Simulation summary

With r2SCAN meta-GGA, we obtain for Ca2Ni3AlAs4 in P-4m2 an occupied As 4p band center relative to the Fermi level of -4.38 eV. Calculations on CaPt4In6 in P-6m2 with r2SCAN meta-GGA yield a g(E_F) of 0.41 per eV per atom.